Calculated properties

Task: estimate the DFT-r2SCAN result for monoclinic In4Ga2Al3Sb3As6 [Cm, No. 8] (remark: doubtful: it includes the strain energy of another functional's geometry).
Answer: formation energy referenced to the P3m1 phases of Ga2AlSbAs2 and In2AlSbAs2 3.235 meV/atom